DFT results

Calculations on tetragonal CoPdNi(110) (space group No. 107) (5.5 Å thin film) with EAM (force field) yield a surface energy per unit area of 1.76 J m-2. With HSE06, we obtain for gahnite (ZnAl2O4) a theoretical band gap of 5.94 eV. With PBEsol, we obtain for a neutral Ti vacancy (3-fold site) in Ti8C5 (space group R-3m) (26-atom cell, C-rich) a formation energy of 3.56 eV. Calculations on tetragonal Bi2O2Se(101) (space group No. 139) (3.7 Å thin film) with PBE yield a theoretical band gap of 1.67 eV. With PBEsol, we obtain for tetragonal Co2Pd(110) (space group No. 139) (7.4 Å thin film) a near-Fermi-level density of states (DOS, window half-width ≈ 0.2 eV) of 1.085 states/eV per atom, a spin polarization near the Fermi level of -69.67 % and a largest single-site spin moment (m_max) of 1.898 Bohr magnetons. Calculations on the (100) surface of Fe5Ni2 (space group C2/m) (4.1 Å film) with r²SCAN yield a magnetic moment per atom of 2.29 Bohr magnetons per atom. With PBE, we obtain for Ge-site Bi (BiGe) (site 3 of 3) in monoclinic ordered Ge0.375Si0.625 (space group No. 8) (doped with 16.7% bismuth) a cell parameter a of 13.26 Å, a unit-cell parameter b of 3.998 Å, a c-axis length of 6.935 Å, an average bond length at the dopant site (4 nearest neighbors) of 2.697 Å and a relative change in volume per atom of 4.386 %. With LDA, we obtain for the (010) surface of VCrH (space group Cm) (7.2 Å film) (remark: doubtful) a work function Φ of 4.17 eV. Calculations on N-site O (ON) in h-ScN (space group No. 194) (on 1 of 16 sublattice sites) with LDA yield a theoretical largest energy gap near the Fermi level of 0.512 eV and a theoretical energy of the lowest unoccupied state relative to the highest occupied state of 0.000 eV. As measured, undoped ScN (Fm-3m) has a band gap of 0.9 eV. With PBE+D3(BJ), we obtain for a freestanding sheet of monoclinic HfSSe (space group No. 12) (3 monolayers) an IP of 5.66 eV. With PBE, we obtain for the (110) surface of C49 HfSi2 (space group Cmcm) (10.7 Å film) a surface energy per unit area of 1.83 J m-2. Calculations on V substituting for W in WMoO6 (space group P4/nmm) (1 in 4) with PBEsol (remark: doubtful: the moment doesn't fit the electron count, so bands are partly filled on this k-mesh) yield a theoretical energy of the lowest unoccupied state relative to the highest occupied state of 0.000 eV.